Calculated properties

Ta5MoPt10 (Immm) was studied in r2SCAN+rVV10+SOC, where its density of electronic states g(E) within roughly 0.4 eV on either side of the Fermi level equals 0.568 states/eV per atom.
Sc3PdGe3 (C2/m, #12) was studied in r2SCAN+rVV10, where its density of electronic states g(E) within roughly 0.4 eV on either side of the Fermi level equals 0.435 states/eV per atom.
Bi substituting for Ge in Ni9Ge2As (P4/mmm) (1 in 8) was studied in r2SCAN+SOC, where its substitutional energy equals 2.51 eV.
Within SG4, a (001) film of BaMg2Au (about 13 Å thick (on the ordered crystal's own axes), with In for the outermost Mg) is found to have a work function of 3.51 eV.